Computed values

PBEsol run on B2 iron rhodium(110) surface in Pm3̄m, film 6.3 angstroms in thickness finished: spin polarization near the Fermi level = -42.02 %, largest on-site spin moment = 3.201 μB